Computed values

BeZnSi2As4 (I-4) / ensemble Monte Carlo (on r²SCAN's valleys corrected by HSE06) / electron v$_d$ (100 kV/cm): 1.05 10⁷ cm/s